Calculated properties

compound  space group  system  method  density of states within about 0.4 eV of the Fermi level [states/eV per atom]
NbSi7C8  P3m1  Ga substituting for Si (site 6 of 7), 4.76% Ga  DFT (PBEsol)  0.127